| compound | space group | theory | volume [Å³/atom] |
|---|---|---|---|
| Ni3Ag6InSb | Cm | DFT (PBEsol) | 16 |